DFT results

Crystal; Functional; Remark; Upper limit of log10 k∞ (k∞ in s⁻¹) at 200 °C; Upper limit of log10 k∞ (k∞ in s⁻¹) at 300 °C; Upper limit of log10 k∞ (k∞ in s⁻¹) at 400 °C
gas-phase reaction Cr(CO)5(SMe2) → Cr(CO)4(SMe2) + CO; a collision-limit estimate on PBE0-D3(BJ); not checked against measurements; 0.3; 3.4; 5.6